Relaxed structures from a DFT study of B on Ga's site at the Ga core of the 30° Shockley partial in GaSb (F-43m)

They can include metastable forms and reference structures, such as a clean host or a free molecule. Learned potentials proposed many of the starting structures, and made any amorphous part.

The defect in the dipole's cell (BGa287Sb288, charge +2), relaxed in r2SCAN:
576
Lattice="23.1983 -21.2788 1.0439 21.9976 21.2788 -0.9209 0 0 17.3492" pbc="T T T"
Sb 13.513 10.181 -0.387
Ga 31.092 11.023 -0.291
Sb 18.603 6.639 -0.197
Sb 26.133 6.623 -0.165
Ga 21.113 7.511 -0.164
Ga 28.624 7.507 -0.23
Sb 21.083 10.169 -0.181
Sb 28.593 10.155 -0.23
Ga 23.589 11.046 -0.177
Ga 16.037 11.057 -0.249
Sb 16.064 13.724 -0.217
Ga 26.091 14.587 -0.17
Sb 23.737 3.09 -0.067
Ga 18.675 3.983 -0.123
Ga 26.241 3.971 -0.088
Sb 23.59 13.705 -0.139
Ga 18.587 14.598 -0.149
Sb 26.118 17.244 -0.089
Sb 18.653 17.259 -0.056
Ga 21.174 18.155 -0.034
Sb 21.348 -0.446 0.078
Ga 16.462 0.448 0.062
Ga 23.84 0.435 0.059
Sb 14.018 -0.485 0.154
Ga 14.037 -3.15 0.309
Ga 29.069 -3.094 0.265
Sb 31.692 -7.499 0.436
Sb 34.22 -3.875 0.435
Ga 11.611 -6.837 0.505
Ga 34.209 -6.563 0.538
Sb 11.627 -4.221 0.51
Sb 9.087 -7.614 0.649
Ga 6.608 -3.135 0.769
Ga 36.752 -3.011 0.936
Sb 6.649 -0.455 0.932
Ga 4.213 0.482 1.046
Sb 44.591 -0.456 1.184
Ga 42.113 0.449 1.255
Sb 4.562 3.123 1.304
Sb 36.914 -0.355 1.418
Ga 7.119 3.991 1.373
Sb 7.178 6.653 1.48
Ga 37.231 4.061 1.677
Sb 37.358 6.692 1.666
Ga 9.715 7.503 1.693
Sb 12.358 3.044 1.831
Ga 32.392 7.483 1.841
Ga 12.254 11.1 1.755
Sb 14.808 6.636 1.863
Sb 29.888 6.641 1.928
Sb 32.361 10.138 1.855
Sb 17.307 10.179 1.933
Ga 27.34 11.035 1.947
Sb 10.365 -0.677 2.005
Ga 14.866 3.976 1.95
Ga 30.021 3.996 2.02
Sb 22.373 6.627 2.013
Ga 17.325 7.518 1.956
Ga 24.876 7.504 2.003
Sb 24.84 10.16 1.988
Ga 19.822 11.054 1.984
Sb 19.836 13.716 2.024
Sb 27.331 13.687 1.979
Ga 22.346 14.597 2.039
Sb 32.527 -0.43 2.123
Sb 19.948 3.093 2.069
Sb 27.525 3.096 2.088
Sb 34.695 3.326 2.065
Ga 22.453 3.971 2.08
Sb 22.398 17.257 2.131
Ga 24.905 18.153 2.106
Sb 25.149 -0.444 2.217
Ga 20.099 0.442 2.246
Ga 27.645 0.442 2.175
Ga 22.759 -17.262 2.346
Sb 17.611 -0.451 2.292
Ga 12.733 0.437 2.265
Sb 20.256 -18.163 2.386
Sb 22.835 -14.606 2.437
Ga 25.346 -13.72 2.444
Ga 22.836 -6.636 2.446
Sb 22.778 -3.98 2.375
Ga 17.754 -3.106 2.4
Ga 25.284 -3.098 2.379
Ga 17.852 -13.707 2.501
Sb 17.852 -11.059 2.529
Sb 25.372 -11.061 2.478
Ga 20.352 -10.174 2.481
Ga 27.887 -10.18 2.524
Sb 20.333 -7.52 2.462
Sb 27.881 -7.519 2.496
Ga 15.313 -6.671 2.542
Sb 15.273 -4.014 2.486
Sb 30.356 -3.971 2.477
Ga 32.862 -3.046 2.532
Ga 30.396 -6.632 2.579
Ga 10.337 -3.267 2.615
Sb 32.94 -11.095 2.688
Ga 12.849 -10.237 2.668
Sb 12.835 -7.593 2.698
Sb 35.474 -7.497 2.741
Ga 34.789 0.74 2.674
Ga 7.829 -6.725 2.824
Sb 7.842 -4.079 2.883
Ga 38.002 -6.639 2.981
Ga 8.109 0.452 2.993
Sb 38.052 -3.972 3.075
Ga 40.603 -3.124 3.163
Sb 3.046 -0.457 3.218
Ga 0.572 0.458 3.288
Sb 40.877 -0.469 3.406
Ga 38.41 0.407 3.518
Sb 8.428 3.069 3.528
Sb 38.538 3.095 3.739
Ga 10.997 3.885 3.923
Sb 10.992 6.576 3.894
Ga 36.068 7.478 3.852
B 33.617 4.164 3.994
Sb 33.595 6.474 3.98
Ga 13.512 7.501 4.006
Sb 13.513 10.182 3.951
Ga 31.1 11.039 4.02
Sb 31.46 3.215 4.129
Sb 18.595 6.632 4.141
Ga 28.639 7.514 4.108
Sb 28.599 10.166 4.104
Ga 16.033 11.066 4.088
Sb 16.053 13.736 4.12
Sb 16.152 3.09 4.163
Ga 18.668 3.974 4.217
Ga 26.223 3.97 4.229
Sb 26.143 6.626 4.167
Ga 21.107 7.509 4.173
Sb 21.082 10.169 4.155
Ga 23.59 11.049 4.16
Sb 23.6 13.71 4.196
Ga 18.577 14.6 4.195
Ga 26.105 14.594 4.164
Sb 26.155 17.255 4.244
Ga 31.354 0.496 4.308
Sb 23.728 3.089 4.257
Sb 18.633 17.261 4.295
Ga 21.151 18.154 4.311
Sb 21.397 -0.45 4.399
Sb 28.87 -0.396 4.392
Ga 16.293 0.444 4.43
Ga 23.886 0.436 4.375
Sb 23.99 -18.157 4.514
Ga 26.514 -17.258 4.524
Ga 21.51 -3.106 4.533
Sb 13.791 -0.478 4.546
Ga 19.019 -17.264 4.568
Sb 26.595 -14.601 4.617
Ga 21.587 -13.716 4.612
Sb 21.606 -11.057 4.646
Ga 24.114 -10.171 4.642
Sb 24.102 -7.511 4.623
Ga 19.068 -6.659 4.631
Ga 26.615 -6.627 4.65
Sb 19.016 -4 4.565
Sb 26.57 -3.964 4.569
Ga 14.01 -3.129 4.648
Ga 29.083 -3.055 4.61
Sb 19.089 -14.608 4.652
Ga 29.12 -13.721 4.682
Sb 29.157 -11.056 4.706
Ga 16.579 -10.22 4.707
Sb 16.573 -7.56 4.695
Sb 14.088 -11.15 4.8
Ga 31.683 -10.175 4.829
Sb 31.699 -7.497 4.771
Ga 11.549 -6.659 4.848
Sb 34.243 -3.872 4.768
Ga 34.218 -6.56 4.871
Sb 11.523 -3.987 4.861
Sb 9.076 -7.59 4.975
Ga 6.669 -3.149 5.099
Ga 36.802 -3.054 5.249
Sb 6.914 -0.48 5.209
Ga 34.879 0.733 5.17
Ga 4.415 0.454 5.337
Sb 44.502 -0.455 5.555
Ga 42.022 0.453 5.64
Sb 4.59 3.112 5.632
Sb 37.161 -0.429 5.705
Ga 7.134 3.983 5.692
Sb 34.742 3.312 5.843
Sb 7.189 6.647 5.805
Ga 37.275 4.068 5.878
Sb 37.37 6.698 5.999
Ga 9.722 7.502 6.024
Ga 32.384 7.495 6.135
Ga 12.253 11.101 6.091
Sb 12.319 3.026 6.189
Sb 14.795 6.62 6.206
Sb 32.357 10.148 6.158
Ga 14.846 3.952 6.295
Ga 30.023 3.995 6.261
Sb 22.376 6.628 6.346
Sb 29.885 6.642 6.274
Ga 17.315 7.509 6.293
Ga 24.878 7.503 6.332
Sb 17.302 10.173 6.265
Sb 24.839 10.158 6.324
Ga 19.82 11.048 6.32
Ga 27.339 11.03 6.283
Sb 27.325 13.682 6.322
Sb 32.763 -0.364 6.428
Sb 19.954 3.094 6.403
Sb 27.519 3.098 6.381
Ga 22.457 3.972 6.413
Sb 19.839 13.709 6.356
Ga 22.349 14.596 6.371
Ga 24.914 18.158 6.428
Ga 20.126 0.443 6.54
Ga 27.595 0.445 6.545
Sb 22.407 17.256 6.457
Sb 17.645 -0.455 6.561
Sb 25.113 -0.446 6.576
Sb 20.234 -18.161 6.731
Ga 22.744 -17.26 6.692
Sb 22.775 -3.981 6.715
Ga 17.757 -3.11 6.721
Ga 25.279 -3.1 6.716
Sb 22.828 -14.604 6.777
Ga 17.859 -13.702 6.832
Ga 25.339 -13.712 6.784
Sb 25.373 -11.053 6.815
Ga 20.354 -10.173 6.818
Sb 20.331 -7.519 6.804
Sb 27.893 -7.508 6.832
Ga 22.833 -6.637 6.785
Sb 15.277 -4.018 6.803
Sb 30.386 -3.945 6.81
Ga 12.569 0.421 6.765
Sb 17.855 -11.055 6.868
Ga 27.89 -10.171 6.862
Ga 15.32 -6.674 6.862
Ga 30.412 -6.614 6.91
Ga 32.899 -3.005 6.856
Sb 32.942 -11.097 7.023
Ga 12.849 -10.24 6.96
Sb 12.839 -7.598 6.957
Sb 35.47 -7.497 7.082
Ga 10.306 -3.262 7.139
Ga 7.822 -6.735 7.167
Ga 37.996 -6.642 7.33
Sb 7.818 -4.093 7.257
Sb 38.037 -3.975 7.437
Ga 40.579 -3.11 7.514
Sb 3.102 -0.45 7.479
Ga 7.937 0.478 7.498
Ga 0.625 0.46 7.565
Sb 10.289 -0.669 7.751
Sb 40.757 -0.446 7.803
Sb 8.389 3.091 7.886
Ga 38.267 0.485 7.96
Sb 38.442 3.146 8.062
Ga 33.648 4.015 8.219
Sb 10.981 6.583 8.236
Ga 36.11 7.562 8.184
Ga 10.975 3.896 8.274
Sb 33.626 6.664 8.306
Ga 13.506 7.502 8.344
Sb 13.513 10.181 8.287
Ga 31.092 11.026 8.339
Sb 28.594 10.153 8.44
Ga 16.037 11.056 8.424
Sb 16.171 3.087 8.498
Sb 31.187 3.126 8.477
Ga 18.674 3.984 8.549
Ga 26.24 3.972 8.548
Sb 18.602 6.64 8.476
Sb 26.132 6.625 8.504
Ga 21.113 7.512 8.508
Ga 28.626 7.504 8.45
Sb 21.082 10.17 8.493
Ga 23.589 11.047 8.497
Sb 16.064 13.723 8.453
Sb 23.589 13.706 8.535
Ga 18.587 14.597 8.525
Ga 26.09 14.587 8.502
Ga 31.412 0.484 8.563
Sb 23.735 3.091 8.588
Sb 26.117 17.245 8.585
Sb 18.653 17.258 8.617
Ga 21.173 18.156 8.641
Sb 21.348 -0.445 8.748
Sb 28.92 -0.441 8.689
Ga 16.461 0.449 8.735
Ga 23.84 0.436 8.725
Sb 24.001 -18.157 8.842
Ga 26.524 -17.261 8.849
Sb 14.018 -0.485 8.826
Ga 18.964 -17.269 8.9
Sb 26.599 -14.603 8.945
Sb 19.008 -3.985 8.903
Sb 26.56 -3.98 8.903
Ga 21.503 -3.099 8.87
Ga 29.072 -3.092 8.941
Sb 19.074 -14.611 8.993
Ga 21.576 -13.724 8.953
Ga 29.126 -13.732 9.012
Sb 21.602 -11.064 8.983
Sb 29.157 -11.064 9.04
Ga 16.594 -10.186 9.045
Ga 24.109 -10.179 8.981
Sb 16.57 -7.533 9.035
Sb 24.1 -7.52 8.958
Ga 19.065 -6.641 8.97
Ga 26.612 -6.639 8.984
Ga 14.037 -3.149 8.98
Sb 14.098 -11.069 9.135
Sb 31.692 -7.5 9.109
Sb 34.228 -3.878 9.111
Ga 31.681 -10.179 9.164
Ga 11.611 -6.837 9.173
Ga 34.21 -6.564 9.212
Sb 11.627 -4.221 9.181
Sb 9.086 -7.612 9.302
Ga 6.607 -3.134 9.442
Ga 36.77 -3.04 9.607
Sb 6.648 -0.455 9.606
Ga 4.211 0.482 9.72
Sb 44.589 -0.455 9.858
Ga 42.111 0.449 9.928
Sb 4.557 3.123 9.981
Ga 7.116 3.99 10.049
Sb 36.933 -0.397 10.097
Sb 7.177 6.652 10.155
Ga 37.302 4.053 10.299
Sb 37.353 6.691 10.34
Ga 9.714 7.501 10.368
Ga 12.253 11.096 10.429
Sb 12.36 3.044 10.507
Sb 34.819 3.216 10.463
Sb 14.809 6.636 10.538
Ga 32.366 7.558 10.476
Sb 32.346 10.196 10.501
Ga 14.868 3.975 10.626
Sb 29.889 6.635 10.609
Ga 17.326 7.519 10.631
Sb 17.306 10.181 10.608
Ga 27.343 11.036 10.617
Sb 10.365 -0.678 10.679
Sb 19.952 3.095 10.739
Sb 27.472 3.089 10.737
Ga 22.459 3.972 10.745
Ga 29.956 3.981 10.672
Sb 22.373 6.628 10.686
Ga 24.876 7.503 10.675
Sb 24.843 10.159 10.661
Ga 19.822 11.054 10.66
Sb 19.836 13.715 10.699
Sb 27.332 13.688 10.651
Ga 22.346 14.597 10.714
Sb 32.526 -0.439 10.809
Ga 27.629 0.435 10.842
Sb 22.397 17.257 10.807
Ga 24.904 18.153 10.78
Sb 25.136 -0.45 10.886
Ga 12.734 0.436 10.939
Ga 20.101 0.444 10.917
Sb 20.228 -18.162 11.048
Ga 22.738 -17.265 11.016
Sb 22.774 -3.983 11.048
Sb 17.613 -0.447 10.964
Sb 22.829 -14.609 11.111
Ga 25.341 -13.724 11.118
Sb 20.332 -7.521 11.135
Ga 22.834 -6.64 11.118
Ga 17.757 -3.102 11.072
Ga 25.278 -3.105 11.051
Ga 17.846 -13.708 11.175
Sb 17.855 -11.058 11.203
Sb 25.368 -11.064 11.152
Ga 20.353 -10.176 11.154
Ga 27.884 -10.185 11.197
Sb 27.878 -7.525 11.17
Ga 15.316 -6.663 11.214
Sb 15.275 -4.007 11.159
Sb 30.355 -3.979 11.153
Ga 32.864 -3.056 11.207
Ga 12.853 -10.224 11.338
Ga 30.394 -6.639 11.252
Ga 10.338 -3.268 11.288
Ga 34.81 0.716 11.343
Sb 32.939 -11.097 11.362
Sb 12.837 -7.582 11.368
Sb 35.474 -7.502 11.416
Ga 7.832 -6.73 11.489
Sb 7.843 -4.083 11.553
Ga 38.005 -6.656 11.657
Ga 8.109 0.45 11.668
Sb 38.062 -3.993 11.751
Ga 40.607 -3.128 11.839
Sb 3.045 -0.456 11.893
Ga 0.57 0.458 11.963
Sb 40.884 -0.473 12.082
Ga 38.414 0.391 12.197
Sb 8.428 3.067 12.203
Sb 38.522 3.082 12.417
Ga 36.113 7.556 12.527
Ga 10.997 3.883 12.598
Sb 10.992 6.575 12.569
Sb 13.513 10.18 12.626
Ga 33.628 4.153 12.666
Sb 33.595 6.763 12.655
Ga 13.512 7.5 12.681
Ga 31.096 11.051 12.694
Sb 16.157 3.092 12.838
Sb 31.208 3.084 12.826
Sb 18.597 6.633 12.816
Sb 26.141 6.626 12.841
Ga 21.108 7.508 12.848
Ga 28.636 7.517 12.782
Sb 21.085 10.168 12.83
Sb 28.598 10.168 12.778
Ga 23.593 11.047 12.834
Ga 16.034 11.063 12.766
Sb 16.053 13.732 12.801
Ga 26.107 14.593 12.838
Sb 23.719 3.089 12.931
Ga 18.676 3.975 12.892
Ga 26.211 3.97 12.902
Sb 23.602 13.708 12.87
Ga 18.577 14.598 12.871
Sb 26.156 17.254 12.918
Ga 23.884 0.437 13.049
Ga 31.278 0.403 12.985
Sb 18.633 17.259 12.973
Ga 21.151 18.154 12.987
Sb 28.807 -0.457 13.065
Sb 21.396 -0.447 13.073
Ga 16.296 0.446 13.105
Sb 23.973 -18.156 13.187
Ga 19.004 -17.273 13.246
Ga 26.502 -17.26 13.199
Sb 19.021 -3.99 13.239
Sb 26.545 -3.993 13.243
Ga 21.513 -3.101 13.207
Sb 13.794 -0.476 13.221
Sb 19.08 -14.615 13.327
Sb 26.591 -14.603 13.292
Ga 21.58 -13.723 13.287
Sb 21.6 -11.064 13.321
Ga 24.107 -10.182 13.317
Sb 24.091 -7.525 13.297
Ga 19.079 -6.645 13.306
Ga 26.602 -6.65 13.324
Ga 14.012 -3.126 13.323
Ga 29.053 -3.102 13.284
Ga 29.117 -13.724 13.356
Sb 29.154 -11.059 13.38
Ga 16.607 -10.183 13.381
Sb 16.585 -7.533 13.369
Sb 31.697 -7.502 13.446
Sb 34.245 -3.883 13.444
Sb 14.121 -11.089 13.474
Ga 31.68 -10.179 13.503
Ga 11.55 -6.655 13.523
Ga 34.217 -6.568 13.546
Sb 11.524 -3.984 13.535
Sb 9.075 -7.58 13.65
Ga 6.673 -3.157 13.774
Ga 36.811 -3.083 13.923
Sb 6.915 -0.486 13.884
Ga 34.896 0.713 13.86
Ga 4.416 0.452 14.011
Sb 44.503 -0.455 14.231
Ga 42.022 0.452 14.318
Sb 4.588 3.111 14.303
Sb 37.173 -0.466 14.377
Ga 7.132 3.982 14.365
Sb 7.189 6.647 14.479
Ga 37.331 4.058 14.601
Sb 37.364 6.694 14.675
Ga 9.721 7.501 14.698
Sb 34.864 3.198 14.799
Ga 12.253 11.099 14.767
Sb 12.321 3.025 14.863
Sb 14.796 6.62 14.881
Sb 29.881 6.639 14.945
Ga 32.357 7.568 14.852
Sb 17.304 10.171 14.942
Sb 32.343 10.203 14.86
Ga 14.848 3.952 14.97
Ga 29.946 3.985 14.971
Sb 22.377 6.627 15.023
Ga 17.317 7.507 14.969
Ga 24.879 7.501 15.01
Sb 24.842 10.156 15
Ga 19.821 11.046 14.995
Ga 27.341 11.032 14.959
Sb 19.841 13.708 15.032
Sb 27.326 13.683 14.998
Ga 22.351 14.595 15.045
Sb 32.747 -0.381 15.085
Sb 19.959 3.095 15.082
Sb 27.464 3.088 15.08
Ga 22.464 3.972 15.097
Sb 22.409 17.255 15.132
Ga 24.916 18.157 15.103
Sb 17.647 -0.452 15.237
Ga 20.129 0.444 15.218
Ga 27.578 0.434 15.225
Sb 25.099 -0.454 15.254
Sb 20.215 -18.161 15.418
Ga 22.73 -17.263 15.372
Sb 22.769 -3.985 15.391
Ga 17.759 -3.107 15.398
Ga 25.272 -3.107 15.392
Ga 12.569 0.42 15.441
Sb 22.824 -14.607 15.451
Ga 17.853 -13.705 15.508
Ga 25.336 -13.715 15.459
Sb 17.857 -11.056 15.543
Sb 25.369 -11.057 15.491
Ga 20.354 -10.175 15.495
Ga 27.887 -10.177 15.538
Sb 20.329 -7.521 15.48
Sb 27.888 -7.515 15.507
Ga 15.323 -6.667 15.54
Ga 22.831 -6.642 15.461
Sb 15.278 -4.012 15.479
Sb 30.376 -3.958 15.483
Ga 32.89 -3.016 15.527
Ga 12.853 -10.227 15.641
Sb 12.84 -7.587 15.635
Ga 30.407 -6.624 15.585
Sb 32.941 -11.097 15.698
Sb 35.469 -7.499 15.758
Ga 10.308 -3.264 15.815
Ga 7.827 -6.743 15.852
Sb 7.82 -4.099 15.936
Ga 37.995 -6.643 16.012
Sb 38.034 -3.975 16.126
Ga 40.576 -3.111 16.191
Sb 3.103 -0.451 16.154
Ga 0.626 0.46 16.241
Ga 7.938 0.477 16.172
Sb 10.29 -0.671 16.427
Sb 40.757 -0.446 16.48
Ga 38.268 0.49 16.626
Sb 8.389 3.09 16.558
Sb 38.45 3.148 16.801
Ga 10.975 3.896 16.947
Sb 10.981 6.583 16.91
Ga 36.111 7.562 16.863
Sb 33.626 6.664 16.979
Ga 13.506 7.503 17.019
Sb 31.182 3.121 17.149
Ga 33.648 4.017 17.061
Ga 31.407 0.478 17.226
Sb 16.171 3.087 17.173
Sb 28.915 -0.444 17.362
Sb 24.004 -18.157 17.514
Ga 26.526 -17.261 17.522
Ga 21.503 -3.1 17.548
Ga 18.971 -17.267 17.612
Sb 26.6 -14.604 17.62
Ga 21.579 -13.723 17.628
Sb 24.099 -7.52 17.635
Ga 19.065 -6.642 17.646
Sb 19.007 -3.985 17.58
Sb 26.557 -3.982 17.579
Sb 19.076 -14.61 17.669
Ga 29.127 -13.732 17.686
Sb 21.602 -11.064 17.66
Sb 29.157 -11.064 17.716
Ga 16.595 -10.187 17.719
Ga 24.109 -10.179 17.657
Sb 16.569 -7.533 17.711
Ga 26.611 -6.64 17.66
Sb 14.098 -11.069 17.812
Ga 31.681 -10.178 17.839
